{"formula": "BaNi₄Si₄", "sg": "I4/m", "xc": "r²SCAN", "mass per unit volume [g/cc]": 5.88, "energy relative to competing phases [meV per atom]": 70, "cohesive energy [eV atom⁻¹]": 4.84, "density of states at the Fermi energy [per eV per atom]": 0.49}
{"formula": "CsMoTc₂As₃", "sg": "P2₁/m", "xc": "HSE", "calculated direct gap E_g^dir [eV]": 0.50}